DFT results

* reduced-density amorphous InGaZnO₄ (ρ = 5.24 g cm⁻³), Zn atom (bonded to 4 O; 3.69 Å from the defect) at an O vacancy (charge 0; the missing O was bonded to 1 Ga and 2 Zn; nearest metals Ga at 1.4 Å, Zn at 1.6 Å, Zn at 2.4 Å, Zn at 3.2 Å and In at 3.5 Å): DFT (r2SCAN) (remark: such values missed their lab check; a learned potential made the glass) QCC C_Q for Zn-67 -25.2 MHz, electric field gradient asymmetry parameter 0.82
* amorphous oxide with a metal composition of In:Ga:Zn = 1:3:6, Zn atom (bonded to 4 O; 3.75 Å from the defect) at interstitial H (charge -1; as a hydroxyl; nearest metals Zn at 2.4 Å, Zn at 2.7 Å, In at 2.7 Å, In at 2.7 Å and In at 2.8 Å): DFT (r2SCAN) (remark: such values missed their lab check; a learned potential made the glass; metals trap two of the electrons, and in HSE06 such forms are almost never as stable as charge +1; includes a lasting rearrangement of the glass) QCC C_Q for Zn-67 -24.5 MHz, electric field gradient asymmetry parameter 0.33